DFT-r2SCAN run on H-decorated Au_Si near the interface of a HfO₂/SiO₂ stack on Si₀.₇₅Ge₀.₂₅(001) strained to the Si lattice, 3.0 Å into the Si₀.₇₅Ge₀.₂₅ from interface 1, its upper (001) face against SiO₂ (remark: one site in one model; shallow levels aren't counted) finished: energetically favoured charge state with E_F at the top of the Si₀.₇₅Ge₀.₂₅ valence band = 0.00 e, thermodynamically stable charge state at E_F = E_CBM in Si₀.₇₅Ge₀.₂₅ = -1 e
DFT-r2SCAN run on normal Si-Si bond with an extra F atom near the interface of SiO₂ on the (001) face of Si₀.₇₅Ge₀.₂₅ strained to Si, 1.6 Å from interface 1 on the Si₀.₇₅Ge₀.₂₅ side (remark: one site in one model; shallow levels aren't counted; its depth differs with its charge) finished: energetically favoured charge state with E_F at the top of the Si₀.₇₅Ge₀.₂₅ valence band = 1 e, thermodynamically stable charge state at E_F = E_CBM in Si₀.₇₅Ge₀.₂₅ = -1 e